- Ni in the symmetric tilt Σ3(112)/[1-10] GB of fcc Cu, one solute atom per 0.63 nm²: r2SCAN (remark: this method missed its lab check) E_seg,min (from a bulk Cu substitutional site, negative if bound) -0.02 eV
- Si at the Cu/TiN coincidence phase boundary with (111) planes facing each other and N-terminated TiN, one solute atom per 0.66 nm², matched at 4:3 surface cells, rotated by 30°, TiN strained by -2.4% and -2.4%: r2SCAN (remark: not checked against measurements; an idealized interface, with no sites tried inside the TiN) E_seg,min (from a bulk Cu substitutional site, negative if bound) -0.25 eV
- S solute at the CSL-matched Cu(111)‖Ti(0001) interface, most stable interstitial site, one solute atom per 0.66 nm², matched at 4:3 surface cells, rotated by 30°, Ti strained by -0.6% and -0.6%: r2SCAN (remark: not checked against measurements; an idealized interface, with no sites tried inside the Ti) E_seg vs. substitutional solute in bulk Cu (E_seg < 0: segregation favored) -1.07 eV
- Co at the Cu(111)/Ta-terminated rock-salt TaN(111) coincidence interface, substituting on the most open Cu site, one solute atom per 0.72 nm², matched at 13:9 surface cells, rotated by 13.9°, TaN strained by -2.3% and -2.3%: r2SCAN (remark: not checked against measurements; an idealized interface, with no sites tried inside the TaN; the partner has distorted) E_seg vs. substitutional solute in bulk Cu (E_seg < 0: segregation favored) -0.26 eV